DFT results

β-silicon nitride, C on the Si site (C_Si), charge -1, spin 1/2, about C1 symmetry, nucleus: N with 1 C at 1.44 Å and 2 Si at 1.75 to 1.76 Å, 1.44 Å from the atom with the most spin | r²SCAN on HSE06 geometries (remark: this charge is never the stable one) | quadrupole coupling eQVzz/h of ¹⁴N: -3.54 MHz | net spin on the atom (in its Voronoi cell): 0.046 electrons